tetragonal Ba$_{2}$AgInO$_{4}$ (P4/mmm, no. 123); r2SCAN meta-GGA; elastic constant C$_{11}$: 162 GPa; elastic constant C$_{12}$: 52.2 GPa; elastic constant C$_{13}$: 47.5 GPa; elastic constant C$_{33}$: 175 GPa; elastic constant C$_{44}$: 9.2 GPa; elastic constant C$_{66}$: 46.7 GPa
LaYGe2 (Amm2); r2SCAN meta-GGA; elastic constant C$_{11}$: 129 GPa; elastic constant C$_{12}$: 63.6 GPa; elastic constant C$_{13}$: 24.6 GPa; elastic constant C$_{22}$: 134 GPa; elastic constant C$_{23}$: 46.1 GPa; elastic constant C$_{33}$: 145 GPa
orthorhombic HfP$_{2}$S$_{7}$ (Fddd, no. 70); r2SCAN+rVV10; elastic constant C$_{44}$: 19.1 GPa; elastic constant C$_{55}$: 12.6 GPa; elastic constant C$_{66}$: 12.1 GPa
BaCrThN4 (P21/m); r2SCAN meta-GGA; elastic constant C$_{11}$: 169 GPa; elastic constant C$_{12}$: 40.8 GPa; elastic constant C$_{13}$: 46.1 GPa; elastic constant C$_{22}$: 118 GPa; elastic constant C$_{23}$: 44.2 GPa; elastic constant C$_{33}$: 126 GPa
orthorhombic Sc$_{2}$AuS (Cmcm, no. 63); r2SCAN meta-GGA; elastic constant C$_{11}$: 142 GPa; elastic constant C$_{12}$: 52.0 GPa; elastic constant C$_{13}$: 101 GPa; elastic constant C$_{22}$: 207 GPa; elastic constant C$_{23}$: 82.2 GPa; elastic constant C$_{33}$: 144 GPa
monoclinic TlV$_{3}$O$_{8}$ (P2$_{1}$/m, no. 11); r2SCAN meta-GGA; elastic constant C$_{44}$: 2.5 GPa; elastic constant C$_{55}$: 13.3 GPa; elastic constant C$_{66}$: 40.7 GPa; elastic constant C$_{15}$: 9.7 GPa; elastic constant C$_{25}$: 9.5 GPa; elastic constant C$_{35}$: 6.6 GPa
cubic BaSi$_{2}$S$_{5}$ (Fd$\bar{3}$m, no. 227); r2SCAN+rVV10; elastic constant C$_{11}$: 70.0 GPa; elastic constant C$_{12}$: 18.4 GPa; elastic constant C$_{44}$: 12.0 GPa
orthorhombic MgZr$_{3}$NiIr$_{2}$Al$_{2}$ (Amm2, no. 38); r2SCAN meta-GGA; elastic constant C$_{11}$: 179 GPa; elastic constant C$_{12}$: 138 GPa; elastic constant C$_{13}$: 128 GPa; elastic constant C$_{22}$: 212 GPa; elastic constant C$_{23}$: 90.9 GPa; elastic constant C$_{33}$: 230 GPa
orthorhombic DyNiGa$_{4}$ (Cmcm, no. 63); r2SCAN meta-GGA; elastic constant C$_{11}$: 176 GPa; elastic constant C$_{12}$: 51.9 GPa; elastic constant C$_{13}$: 82.5 GPa; elastic constant C$_{22}$: 185 GPa; elastic constant C$_{23}$: 58.6 GPa; elastic constant C$_{33}$: 152 GPa
GaSnTe (R-3m); r2SCAN+rVV10; elastic constant C$_{11}$: 64.2 GPa; elastic constant C$_{12}$: 22.6 GPa; elastic constant C$_{13}$: 13.4 GPa; elastic constant C$_{33}$: 38.4 GPa; elastic constant C$_{44}$: 11.6 GPa; elastic constant C$_{14}$: -1.5 GPa
3R-TaSe2 (R3m); r2SCAN+rVV10; elastic constant C$_{11}$: 171 GPa; elastic constant C$_{12}$: 52.2 GPa; elastic constant C$_{13}$: 8.2 GPa; elastic constant C$_{33}$: 46.2 GPa; elastic constant C$_{44}$: 12.3 GPa; elastic constant C$_{14}$: 3.0 GPa
orthorhombic Sr$_{2}$Rh$_{2}$CuGe$_{3}$ (Amm2, no. 38); r2SCAN meta-GGA; elastic constant C$_{44}$: 53.0 GPa; elastic constant C$_{55}$: 49.3 GPa; elastic constant C$_{66}$: 61.9 GPa
triclinic Ni$_{2}$CoTi$_{3}$(PO$_{4}$)$_{6}$ (P1, no. 1); r2SCAN+U; elastic constant C$_{24}$: -3.1 GPa; elastic constant C$_{25}$: -2.2 GPa; elastic constant C$_{26}$: -13.8 GPa; elastic constant C$_{34}$: -7.2 GPa; elastic constant C$_{35}$: -10.8 GPa; elastic constant C$_{36}$: -7.4 GPa
rhombohedral Pt$_{3}$GaB (R32, no. 155); r2SCAN meta-GGA; elastic constant C$_{11}$: 245 GPa; elastic constant C$_{12}$: 171 GPa; elastic constant C$_{13}$: 135 GPa; elastic constant C$_{33}$: 308 GPa; elastic constant C$_{44}$: 20.6 GPa; elastic constant C$_{14}$: 3.1 GPa
tetragonal CaLa$_{2}$GaN (P4/mmm, no. 123); r2SCAN+rVV10; elastic constant C$_{11}$: 143 GPa; elastic constant C$_{12}$: 36.6 GPa; elastic constant C$_{13}$: 34.2 GPa; elastic constant C$_{33}$: 121 GPa; elastic constant C$_{44}$: 44.8 GPa; elastic constant C$_{66}$: 41.5 GPa
triclinic Sr$_{3}$Si$_{2}$B$_{6}$O$_{16}$ (P$\bar{1}$, no. 2); r2SCAN meta-GGA; elastic constant C$_{11}$: 214 GPa; elastic constant C$_{12}$: 50.5 GPa; elastic constant C$_{13}$: 56.5 GPa; elastic constant C$_{22}$: 138 GPa; elastic constant C$_{23}$: 51.4 GPa; elastic constant C$_{33}$: 207 GPa
monoclinic Zn$_{2}$MnTeO$_{6}$ (C2/c, no. 15); r2SCAN+U; elastic constant C$_{11}$: 206 GPa; elastic constant C$_{12}$: 98.2 GPa; elastic constant C$_{13}$: 102 GPa; elastic constant C$_{22}$: 249 GPa; elastic constant C$_{23}$: 111 GPa; elastic constant C$_{33}$: 255 GPa
monoclinic CuIrS$_{4}$ (P2$_{1}$/c, no. 14); r2SCAN meta-GGA; elastic constant C$_{46}$: -0.7 GPa
CsInI4 (P21/c); r2SCAN+rVV10; elastic constant C$_{11}$: 17.8 GPa; elastic constant C$_{12}$: 5.9 GPa; elastic constant C$_{13}$: 5.5 GPa; elastic constant C$_{22}$: 20.5 GPa; elastic constant C$_{23}$: 6.1 GPa; elastic constant C$_{33}$: 19.9 GPa
monoclinic CaAg$_{2}$CuF$_{6}$ (P2$_{1}$/c, no. 14); r2SCAN meta-GGA; elastic constant C$_{44}$: 19.2 GPa; elastic constant C$_{55}$: 17.3 GPa; elastic constant C$_{66}$: 29.9 GPa; elastic constant C$_{15}$: -6.4 GPa; elastic constant C$_{25}$: 1.0 GPa; elastic constant C$_{35}$: -1.9 GPa
monoclinic Ag$_{5}$Cr$_{2}$F$_{12}$ (C2/m, no. 12); r2SCAN+U; elastic constant C$_{11}$: 103 GPa; elastic constant C$_{12}$: 57.3 GPa; elastic constant C$_{13}$: 48.0 GPa; elastic constant C$_{22}$: 126 GPa; elastic constant C$_{23}$: 41.0 GPa; elastic constant C$_{33}$: 57.1 GPa
orthorhombic Ti$_{2}$B$_{3}$ (Cmcm, no. 63); r2SCAN meta-GGA; elastic constant C$_{44}$: 255 GPa; elastic constant C$_{55}$: 253 GPa; elastic constant C$_{66}$: 231 GPa
C7H17Br2MnNO4 (P21); r2SCAN+rVV10; elastic constant C$_{11}$: 22.5 GPa; elastic constant C$_{12}$: 10.4 GPa; elastic constant C$_{13}$: 11.7 GPa; elastic constant C$_{22}$: 28.7 GPa; elastic constant C$_{23}$: 8.5 GPa; elastic constant C$_{33}$: 20.7 GPa
LaPdAg2In4 (R-3m); r2SCAN meta-GGA; elastic constant C$_{11}$: 128 GPa; elastic constant C$_{12}$: 68.7 GPa; elastic constant C$_{13}$: 49.6 GPa; elastic constant C$_{33}$: 87.0 GPa; elastic constant C$_{44}$: 22.3 GPa; elastic constant C$_{14}$: -16.3 GPa
orthorhombic Sr$_{3}$Ga$_{4}$ (Immm, no. 71); r2SCAN meta-GGA; elastic constant C$_{11}$: 83.2 GPa; elastic constant C$_{12}$: 22.9 GPa; elastic constant C$_{13}$: 22.2 GPa; elastic constant C$_{22}$: 57.4 GPa; elastic constant C$_{23}$: 24.5 GPa; elastic constant C$_{33}$: 57.0 GPa
orthorhombic MoGe$_{2}$; r2SCAN meta-GGA; elastic constant C$_{11}$: 307 GPa; elastic constant C$_{12}$: 97.9 GPa; elastic constant C$_{13}$: 91.3 GPa; elastic constant C$_{22}$: 305 GPa; elastic constant C$_{23}$: 96.9 GPa; elastic constant C$_{33}$: 373 GPa
hexagonal MgAg$_{6}$Zn (P$\bar{6}$m2, no. 187); r2SCAN meta-GGA; elastic constant C$_{11}$: 140 GPa; elastic constant C$_{12}$: 81.9 GPa; elastic constant C$_{13}$: 63.0 GPa; elastic constant C$_{33}$: 164 GPa; elastic constant C$_{44}$: 19.0 GPa
monoclinic Ba$_{5}$Pt$_{2}$O$_{9}$(O$_{2}$) (C2/c, no. 15); r2SCAN meta-GGA; elastic constant C$_{11}$: 128 GPa; elastic constant C$_{12}$: 58.1 GPa; elastic constant C$_{13}$: 68.0 GPa; elastic constant C$_{22}$: 116 GPa; elastic constant C$_{23}$: 67.4 GPa; elastic constant C$_{33}$: 205 GPa
tetragonal Pd$_{5}$GaSb (P4/mmm, no. 123); r2SCAN meta-GGA; elastic constant C$_{11}$: 205 GPa; elastic constant C$_{12}$: 119 GPa; elastic constant C$_{13}$: 137 GPa; elastic constant C$_{33}$: 207 GPa; elastic constant C$_{44}$: 82.5 GPa; elastic constant C$_{66}$: 67.4 GPa
Cr3P (Pm-3n); r2SCAN meta-GGA; elastic constant C$_{11}$: 462 GPa; elastic constant C$_{12}$: 103 GPa; elastic constant C$_{44}$: 148 GPa
orthorhombic CaLa$_{3}$S$_{4}$ (Cmmm, no. 65); r2SCAN meta-GGA; elastic constant C$_{44}$: 28.1 GPa; elastic constant C$_{55}$: 80.5 GPa; elastic constant C$_{66}$: 27.6 GPa
triclinic Cu$_{5}$Mn$_{2}$O$_{10}$ (P$\bar{1}$, no. 2); r2SCAN+U; elastic constant C$_{45}$: 10.3 GPa; elastic constant C$_{46}$: 5.4 GPa; elastic constant C$_{56}$: 18.1 GPa